Formula	Symmetry	Method	Mass per unit volume [g/cm³]	Energy relative to competing phases [meV atom⁻¹]	Cohesive energy [eV/atom]	N(EF) [per eV per atom]
YFe4Si2	Pnnm	r²SCAN	6.14	31	4.98	0.42